Computed values

Within rev-vdW-DF2, ordered WS0.5SeTe0.5 (space group P3m1) (P3m1 ordered phase, 17% dissimilar pairs) is found to have a formation energy from the elements of -0.49 eV/atom.
ordered Co2Hf0.5Zr0.5Ge2 (space group Cmmm) was studied in MACE-MPA-0 (machine-learned potential), where its formation energy from the elements equals -0.45 eV/atom.
Ti5SnP6 (space group C2/m) was studied in SevenNet-0 (machine-learned potential), where its formation energy from the elements equals -0.96 eV/atom.
W2MoGe2Si4 (space group C2/m) was studied in DFT (r2SCAN), where its formation energy from the elements equals -0.21 eV/atom.
MnZnO2 (space group Cm) was studied in DFT (PBEsol), where its formation energy from the elements equals -1.41 eV/atom.
CdHg5Se6 (space group P1) was studied in DFT (PBEsol), where its formation energy from the elements equals -0.23 eV/atom.
Within DFT (r2SCAN), ZrGe2SiS8 (space group C2/m) (remark: doubtful: it includes the strain energy of another functional's geometry) is found to have a formation energy from the elements of -0.51 eV/atom.
Within DFT (r2SCAN), a sheet of InI (remark: doubtful: it includes the strain energy of another functional's geometry) is found to have a formation energy from the elements of -0.58 eV/atom.
Within DFT (PBE), ordered MoSe0.5Te1.5 (space group P3m1) (remark: doubtful: it includes the strain energy of another functional's geometry) is found to have a formation energy from the elements of -0.35 eV/atom.
Within MACE-MPA-0 (machine-learned potential), MgCd3Zn2O6 (space group P3m1) is found to have a formation energy from the elements of -1.51 eV/atom.
Mo3C2 (space group P63/mmc) was studied in LAK (remark: doubtful: it includes the strain energy of another functional's geometry), where its formation energy from the elements equals 0.15 eV/atom. Experimentally, Mo3C2 (phase not stated) has a formation enthalpy of -64 kJ/mol.
Within DFT (PBEsol), Li7Mn4CoO12 (space group C2) (remark: not the ground state) is found to have a formation energy from the elements of -1.91 eV/atom.
SnPtS2Se2 (space group P2/m) was studied in rev-vdW-DF2 (remark: doubtful: it includes the strain energy of another functional's geometry), where its formation energy from the elements equals -0.45 eV/atom.
TiSi3O8 (space group R-3m) (R-3m order with 38% unlike pairs) was studied in DFT (PBE), where its formation energy from the elements equals -2.64 eV/atom.
ordered Sn0.5Ge0.5Se2 (space group Cmmm) was studied in DFT (PBEsol), where its formation energy from the elements equals -0.04 eV/atom.
LiNbO3-type ZnTiO3 (space group R3c) was studied in DFT (PBE), where its formation energy from the elements equals -2.37 eV/atom. In the lab, ZnTiO3 (R-3) shows a formation enthalpy of -309.1 kcal/mol, or -2.681 eV/atom (298 K).